First-principles data

HSE predicts that a regular Si-O bond near the interface of orthorhombic HfO2(100) on amorphous SiO2 (0.6 Å into the amorphous SiO2 from interface 1, total charge 0, reaction: Si-O + H2 → Si-H + H-O) (remark: one path at one site in one model; may include a change elsewhere in the stack; not checked against measurements) has a ΔEIS vs. neutral site + H2(g) of -0.02 eV, an ETS − E(site⁰) − E(H2, gas) of 2.78 eV and a formation energy of the final state from the neutral site and gas-phase H2 of 2.15 eV.